Task: estimate the r²SCAN+rVV10 result for a 5-atom Mn cluster on bare CoSi2(111), ending in a Si-Co-Si trilayer (lowest heaped or upright form) (remark: the heaped form may be barely stable, or a saddle).
Answer: minimum Mn-Mn interatomic distance in the cluster 2.31 Å, shortest adsorbate–Si(surface) distance 2.37 Å, qB(cluster) 1.73 e, cluster net spin magnetic moment from Hirshfeld analysis 10.0 μB and adhesion energy relative to the free cluster frozen in its supported geometry (positive = bound) 11.61 eV

Task: estimate the r²SCAN+rVV10 result for a supported Mn_4 cluster on 1L PtSe2 (1T polytype) (most stable isomer lying flat on the surface) (remark: the flat form isn't level).
Answer: minimum Mn-Mn interatomic distance in the cluster 2.68 Å, shortest adsorbate–Se(surface) distance 2.57 Å, qB(cluster) 2.23 e, cluster net spin magnetic moment from Hirshfeld analysis 9.4 μB and adhesion energy relative to the free cluster frozen in its supported geometry (positive = bound) 5.44 eV

Task: estimate the PBEsol result for Mn_6 cluster adsorbed on Rh(111) (most stable structure that is 3D or stands on the surface).
Answer: minimum Mn-Mn interatomic distance in the cluster 2.28 Å, shortest adsorbate–Rh(surface) distance 2.43 Å, qB(cluster) 2.06 e, cluster net spin magnetic moment from Hirshfeld analysis 9.3 μB and adhesion energy relative to the free cluster frozen in its supported geometry (positive = bound) 14.75 eV

Task: estimate the r²SCAN+rVV10 result for the InP(110)-supported Mn_2 cluster (bare support) (most stable structure that is 3D or stands on the surface) (remark: the heaped form may be barely stable, or a saddle).
Answer: minimum Mn-Mn interatomic distance in the cluster 2.59 Å, shortest adsorbate–P(surface) distance 2.54 Å, qB(cluster) 0.91 e, cluster net spin magnetic moment from Hirshfeld analysis 0.8 μB and adhesion energy relative to the free cluster frozen in its supported geometry (positive = bound) 3.06 eV

Q: What does r²SCAN+rVV10 give for a 4-atom Mn cluster on monolayer 1T-HfS2 (lowest flat-lying form) (remark: the flat form isn't level)?
A: The minimum Mn-Mn interatomic distance in the cluster is 2.70 Å, the shortest adsorbate–S(surface) distance is 2.31 Å, the qB(cluster) is 2.36 e, the cluster net spin magnetic moment from Hirshfeld analysis is 1.2 μB and the adhesion energy relative to the free cluster frozen in its supported geometry (positive = bound) is 5.55 eV.